Zr<sub>3</sub>Ag<sub>4</sub>Zn<sub>2</sub> [Cccm, orthorhombic] by r2SCAN+rVV10, Reuss's bound at 300 K -> Reuss bulk modulus at 300 K by r2SCAN 111.4 GPa
Cu<sub>2</sub>ZnSiTeSe<sub>3</sub> [P1, triclinic] by HSE -> theoretical least direct gap 1.79 eV
ZrSiTe4 [Cmc21] by vdW-DF3-opt2 -> net moment 0.00 μB per atom
Y<sub>3</sub>ZnN [Pnma, orthorhombic] by r2SCAN, harmonic -> top of the phonon spectrum by r2SCAN 460 cm⁻¹, lowest phonon among the waves that double the cell (negative if imaginary) by r2SCAN 22 cm⁻¹, ratio of the lowest phonon gap's upper edge to its lower (1 if there is no gap) by r2SCAN 1.22, harmonic heat capacity per volume at 298 K by r2SCAN 1.785 MJ/(m³·K)
HfMoAl [Cmcm, orthorhombic] by r²SCAN -> energy of formation -0.36 eV per atom
Al<sub>2</sub>SnTe [I-42d, tetragonal] by r²SCAN -> density 4.11 g/cm³, energy above competing phases 78 meV/atom, cohesive energy 3.34 eV/atom
ZrSb<sub>12</sub>O<sub>20</sub> [I23, cubic] by r2SCANh -> energy of formation -1.47 eV per atom
RbCuBr2 [C2/c] by r2SCAN+rVV10 -> net moment 0.00 μB per atom
Ba<sub>4</sub>Ti<sub>3</sub>O<sub>10</sub> (010) surface [Fmm2, orthorhombic] by r²SCAN -> surface energy 0.42 J/m²
Ba<sub>4</sub>Nb<sub>2</sub>O<sub>9</sub> (0001) surface [P6<sub>3</sub>/m, hexagonal] by r²SCAN (remark: may be polar) -> surface energy 1.27 J/m²
ZnSc<sub>2</sub>O<sub>4</sub> (100) surface [Fd-3m, cubic] by r²SCAN -> surface energy 1.25 J/m²
tetragonal BaO2 [I4/mmm] by r2SCAN+rVV10 -> net moment 0.00 μB per atom
chrysoberyl-type beryllium chromite (011) surface by r2SCAN+U (remark: may be polar) -> surface energy 2.06 J/m²
CdSiBi2 [I-42d], (110) surface by r2SCAN+rVV10 -> surface energy 0.48 J/m²
Y<sub>4</sub>O<sub>4</sub>S<sub>3</sub> (013) surface [Amm2, orthorhombic] by r2SCAN+rVV10 -> surface energy 1.11 J/m²
Ca<sub>4</sub>Te<sub>3</sub>S [R3m, rhombohedral] by r2SCAN+rVV10 -> lattice thermal conductivity in its best direction at 300 K by the Boltzmann equation in r2SCAN 1.74 W/(m K)
Y2Si3 [Imm2], (013) surface by r²SCAN -> surface energy 0.92 J/m²
Ag<sub>2</sub>AlBSe<sub>4</sub> [I-4, tetragonal] by HSE -> theoretical least direct gap 2.45 eV
BaRhBi [C2/m, monoclinic], gap: HSE06, wavelength: 193, period: 100, width: 30, height: 150 by Meep, on r2SCAN -> wire-grid extinction ratio at 193 nm 18.3 dB, wire-grid transmittance at 193 nm 28 %
Sr3Pd3In [Cmcm] by r2SCAN, with independent particles -> film's extinction coefficient k at 248 nm 1.50, film's refractive index n at 248 nm 1.06
FeB-type hafnium monoboride [Pnma, orthorhombic] by r²SCAN -> volume 12.9 Å³ per atom
LiNb2O5 [Cmcm] by HSE -> theoretical least direct gap 0.72 eV, theoretical band gap with spin-orbit coupling 0.63 eV, density 4.54 g/cm³, energy above competing phases 44 meV/atom
PbPdF<sub>6</sub> (01-12) surface [R-3, rhombohedral] by r²SCAN -> ionization potential 7.90 eV
Nb<sub>3</sub>AlC<sub>2</sub> [P6<sub>3</sub>/mmc, hexagonal] by isotropic Eliashberg theory in r2SCAN -> superconducting temperature by isotropic Eliashberg theory 0.6 K